DFT results

Crystal & Symmetry & Case & Functional & Density of states within about 0.2 eV of the Fermi level [states/eV per atom] & Energy relative to the unstrained cell [meV/atom] & Mean in-plane stress, positive in tension [GPa] \\
\hline
Sn$_5$GeSi$_3$C & Cm & (001) in-plane biaxial strain of -3% & DFT-LDA & 0.061 & 18.43 & -4.236 \\